DFT results

r2SCAN on HSE06 geometries gives an interstitial tantalum atom in monoclinic hafnia (charge state +2, total spin 1/2, approximate point group C1) a total spin population on the Hf atoms of 0.23 electrons, a total spin population on the O atoms of 0.28 electrons and a total spin population on the Ta atoms of 0.49 electrons.